DFT results

1. OH-covered SiO₂ (101) surface (α-cristobalite model) with 4.9 (Si-O)3Si-OH groups per nm², etch step (*CH2)(*O)2SiF + HF(g) + H2O(g) → (*O)2SiF2 + *CH3 + H2O(g) (HF breaking the Si-C back bond, with H2O as the proton's relay; CH2 in place of one of the site's O neighbours), A = 1.63 nm² per surface cell: rev-vdW-DF2//r²SCAN+rVV10 (remark: not checked against measurements) co-adsorption energy of both molecules before reaction (negative if bound) -1.24 eV, reaction energy (from the separated reactants to the separated products) -0.29 eV, reaction energy (from the separated reactants to the separated products, at the best site found) -0.37 eV, reaction energy (from the separated reactants to the adsorbed products, before desorption) -0.81 eV, desorption energy of the gaseous product 0.52 eV